DFT results

crystal & system & functional & remark & QTAIM net charge on the adsorbate's original atoms [e] \\
\hline
ClF3 adsorbed on the clean Al(111) surface & coverage 0.91 per nm², reacted: split into Cl (on Al) and 3 × F (on Al), 3 Cl-F bonds opened & r²SCAN+rVV10 & some Bader basins are ill defined & -3.72 \\